When a single Cu adatom on Cu(111) with Ti in a quarter of its top layer is calculated with r²SCAN+rVV10 (remark: the added element's arrangement is assumed), the nearest-neighbour distance to Cu at the preferred adsorption site is 2.36 angstrom, the perpendicular height over the clean surface's highest atom, in the most favorable site is 1.48 angstrom, the Bader charge at the most stable site is -0.15 e and the abs(μ_spin) on the adatom (Hirshfeld, lowest site) is 0.02 μB.

When an Ir adatom on a pseudomorphic monolayer of Cu on Ir(111) is calculated with r²SCAN+rVV10 (remark: the added element's arrangement is assumed), the nearest-neighbour distance to Cu at the preferred adsorption site is 2.36 angstrom, the perpendicular height over the clean surface's highest atom, in the most favorable site is 1.60 angstrom, the Bader charge at the most stable site is -0.38 e, the abs(μ_spin) on the adatom (Hirshfeld, lowest site) is 1.40 μB and the energy of the hcp hollow relative to the fcc hollow is 0.110 eV.

We ran r²SCAN+rVV10 on a single Ru adatom on a bilayer of Cu adopting the in-plane lattice of Ru(0001) (remark: the adatom is metastable, as it's lower once it enters or rearranges the surface; the added element's arrangement is assumed) and found that its nearest-neighbour distance to Cu at the preferred adsorption site is 2.35 angstrom, its perpendicular height over the clean surface's highest atom, in the most favorable site is 1.01 angstrom, its Bader charge at the most stable site is -0.05 e and its abs(μ_spin) on the adatom (Hirshfeld, lowest site) is 2.00 μB.

When a single Mo adatom on one layer of pseudomorphic Cu on Co(0001) is calculated with RPBE (remark: the added element's arrangement is assumed), the nearest-neighbour distance to Cu at the saddle point for the most facile hop is 2.58 angstrom, the vertical distance above the clean surface's outermost atom at the saddle of the minimum-barrier hop is 2.13 angstrom, the net Bader charge at the saddle point of the lowest-energy hopping path is 0.39 e and the abs(μ_spin) on the adatom (Hirshfeld, easiest-hop saddle) is 4.07 μB.

When a lone cobalt adatom on a pseudomorphic Cu monolayer film on Mo(110) is calculated with r²SCAN+rVV10 (remark: the adatom is metastable, as it's lower once it enters or rearranges the surface; it's partly embedded in the top layer; the added element's arrangement is assumed), the nearest-neighbour distance to Cu at the preferred adsorption site is 2.27 angstrom, the perpendicular height over the clean surface's highest atom, in the most favorable site is 0.42 angstrom, the Bader charge at the most stable site is 0.01 e and the abs(μ_spin) on the adatom (Hirshfeld, lowest site) is 1.88 μB.

When one ruthenium adatom on a 1×1 commensurate copper overlayer two atomic layers thick on Rh(111) is calculated with DFT-PBEsol (remark: the added element's arrangement is assumed), the nearest-neighbour distance to Cu at the saddle point for the most facile hop is 2.36 angstrom, the vertical distance above the clean surface's outermost atom at the saddle of the minimum-barrier hop is 1.59 angstrom, the net Bader charge at the saddle point of the lowest-energy hopping path is -0.04 e and the abs(μ_spin) on the adatom (Hirshfeld, easiest-hop saddle) is 1.96 μB.